Density, by material and method

Cu2CoSnSe4 (I-42m): measured: 5.6699 g/cm³ (tetragonal, X-ray density); 5.66 g/cm³ (tetragonal, X-ray density) | calculated: r2SCAN+rVV10 5.77 g/cm³; r²SCAN 5.69 g/cm³; PBE 5.59 g/cm³; PBEsol 5.889 g/cm³
NaFePO4 (Pnma): measured: 3.66 g/cm³ (maricite); 3.64 g/cm³ (marićite, calculated from X-ray cell) | calculated: r2SCAN+rVV10 3.79 g/cm³; r²SCAN 3.74 g/cm³; r2SCAN+U 3.72 g/cm³
AgScSe2 (P212121): measured: 5.33 g/cm³ (orthorhombic, AgErSe2 type, X-ray density) | calculated: r²SCAN 5.78 g/cm³; r2SCANh 5.78 g/cm³; HSE06 5.751 g/cm³; r2SCAN+rVV10 5.88 g/cm³
B3 BeTe: measured: 5.09 g/cm³ (zincblende, calculated density); 5.1 g/cm³ (zincblende) | calculated: LDA 5.249 g/cm³; PBEsol 5.138 g/cm³; r²SCAN 5.01 g/cm³; HSE06 5.07 g/cm³; PBE 4.99 g/cm³
NO2 (Im-3): measured: 1.979 g/cm³ (solid, 78 K) | calculated: HSE06+D3 1.907 g/cm³
realgar (As4S4) (P21/c): measured: 3.6 g/cm³ (realgar, specific gravity of mineral) | calculated: r2SCAN+D3(BJ) 3.563 g/cm³; optB86b-vdW 3.62 g/cm³; r2SCAN+rVV10 3.55 g/cm³
bandylite (Cu[B(OH)4]Cl): measured: 2.81 g/cm³ (bandylite); 2.8 g/cm³ (bandylite) | calculated: r2SCAN+rVV10 2.84 g/cm³; r2SCAN+U 2.78 g/cm³; r²SCAN 2.77 g/cm³
Nd3Si2S8I (C2/c): measured: 4.405 g/cm³ (single crystal, calculated from the X-ray cell) | calculated: r²SCAN 4.29 g/cm³
AcH2 (Fm-3m): measured: 8.35 g/cm³ (298 K) | calculated: r²SCAN 7.34 g/cm³
half-Heusler NbCoSb: measured: 8.853 g/cm³ (half-Heusler, polycrystal, from lattice constant, hot pressed at 1000 C, X-ray density) | calculated: PBE 8.53 g/cm³; PBEsol 8.853 g/cm³; r²SCAN 8.64 g/cm³; r2SCAN+rVV10 8.71 g/cm³
RbBC4N4 (I41/a): measured: 1.764 g/cm³ (tetragonal, calculated from X-ray cell) | calculated: r²SCAN 1.79 g/cm³; r2SCAN+rVV10 1.67 g/cm³
tetragonal spinel Mn2TiO4: measured: 4.49 g/cm³ (α) | calculated: r²SCAN 4.59 g/cm³; r2SCAN+U 4.51 g/cm³; HSE06 4.55 g/cm³; r2SCANh 4.58 g/cm³
Li3AlH6 (R-3): measured: 1.02 g/cm³ | calculated: r²SCAN 1.03 g/cm³; r2SCAN+rVV10 1.04 g/cm³; PBEsol 1.049 g/cm³; HSE06 1.04 g/cm³; PBE 1.02 g/cm³
1T-TaSe2: measured: 8.569 g/cm³ (1T) | calculated: vdW-DF-cx 8.83 g/cm³; r²SCAN 8.07 g/cm³; PBE 7.7 g/cm³; LDA 9.19 g/cm³; rev-vdW-DF2 8.609 g/cm³
Eu2SiS4 (P21/m): measured: 4.561 g/cm³ (monoclinic, single crystal, calculated from X-ray cell) | calculated: r²SCAN 4.61 g/cm³; r2SCAN+rVV10 4.73 g/cm³; PBE 4.57 g/cm³
NpBe13 (Fm-3c): measured: 4.347 g/cm³ (X-ray density) | calculated: r²SCAN 4.38 g/cm³